Computed values

Within DFT (PBEsol), MgZrSe2 (P63/mmc) is found to have an electron band mass of 0.57 mₑ.

Within DFT (LDA), a Pt dopant on a Ge site in Heusler FeCo2Ge (Fm-3m) (25% Pt doping) is found to have an electronic DOS in a window of about ±0.4 eV centered on the Fermi energy of 0.759 states/eV per atom, a spin polarization near the Fermi level of -43.40 %, a total spin moment per cell of 21.59 μ_B and a maximum local spin moment of 2.932 μ_B.

Within DFT (PBEsol), KZrO3 (C2/m) is found to have an electron band mass of 0.99 mₑ.

a (001)-oriented Ca2NF surface (Fd-3m) (12.3 Å thick film) was studied in DFT (r2SCAN), where its surface formation energy equals 0.69 J m-2.

Within PET-MAD-S 1.6 (machine-learned potential), Ba2ZnNAs (P21/m) is found to have a VRH shear modulus G of 25.66 GPa, an E_Hill of 65.00 GPa, a ν (Hill average) of 0.267, a v_L (polycrystal) of 3.836 km s⁻¹, a shear sound speed (polycrystalline) of 2.164 km s⁻¹ and an elastic Debye temperature θ_D of 241.9 K.

Rh8LiSn15 (Imm2) was studied in DFT (r2SCAN), where its electronic DOS in a window of about ±0.4 eV centered on the Fermi energy equals 0.390 states/eV per atom.

A Ru dopant on a Co site in TaCoAl5 (P4/mmm) (sublattice concentration 1/4) was studied in WC, where its electronic DOS in a window of about ±0.4 eV centered on the Fermi energy equals 0.466 states/eV per atom.

Within DFT (r2SCAN), a (001)-oriented Ca2MnN3 surface (P-1) (11.5 Å thick film) is found to have an electron affinity (EA) of 3.04 eV.